First-principles data

Formula & Symmetry & Case & Theory & Remark & Result \\
\hline
Pt2Ni & I41/amd & (001) surface, 22.8 Å film & MS-B86bl & doubtful & workfunction 5.33 eV \\
B2 InLa & - & - & BEEF-vdW & - & cell volume per atom 31.5 Å3/atom \\
Ni$_{3}$RuLa$_{2}$Si$_{4}$ & P$\bar{4}$m2 & Cu$_{\mathrm{Ru}}$ defect, 1 in 4 & MACE-MPA-0 (machine-learned potential) & - & substitution energy 0.72 eV \\
Te$_{4}$O$_{9}$ & R$\bar{3}$ & Cd$_{\mathrm{Te}}$ defect (6-fold site), 1 in 8 & PBE0 & doubtful: a missing or small moment may come from starting with too little spin, or none & theoretical largest eigenvalue gap in the neighborhood of the Fermi level 2.667 eV; theoretical occupied-unoccupied gap 0.000 eV \\
Mg2Au3Bi & P4/mmm & (101) surface, 9.5 Å film & r²SCAN & - & theoretical bandgap 0.00 eV \\
NiRu$_{2}$Y$_{3}$ & P4/mmm & - & vdW-DF2 & - & electronic density of states near the Fermi level (within about 0.2 eV) 0.383 states/eV per atom \\
PtRh$_{2}$ & I4/mmm & - & GGA-PBEsol & - & formation energy -0.02 eV atom⁻¹ \\
GeRhTe3 & R-3 & sheet, 3 layers & DFT-LDA & - & electron affinity χ 4.74 eV \\
ZrTiGe & Ima2 & - & r²SCAN & - & electronic density of states near the Fermi level (within about 0.4 eV) 0.596 states/eV per atom; ΔH$_{mix}$ relative to Zr$_{2}$Ge (I4/mcm) and Ti$_{2}$Ge (I4/mcm) 43.80 meV/atom \\
ZnCaPH & P6$_{3}$mc & - & HSE & - & theoretical bandgap 1.66 eV \\
AlB2-type HfB2 & P6/mmm & Mn substituting for Hf, 1 in 8 & HSE & - & substitution energy 3.25 eV \\
HfBe$_{2}$ (11$\bar{2}$0) & P6/mmm & 9.4 Å film & MACE-MPA-0 (machine-learned potential) & - & surface energy γ 2.11 J/m² \\
CuAgScY (110) & P4mm & 4.8 Å film & HSE & - & workfunction 3.37 eV \\
AgZn3InS5 & P1 & Mg substituting for Zn (site 1 of 6), 1 in 12 & GGA-PBEsol & - & substitution energy -1.17 eV \\
HgLi$_{2}$SiSe$_{4}$ (100) & I$\bar{4}$2m & 5.7 Å film & HSE12 & - & ionisation energy 6.10 eV \\
TaGaO$_{4}$ (110) & C2/m & 10.8 Å film & WC & doubtful: it includes the strain energy of another functional's geometry & surface energy γ 0.85 J/m² \\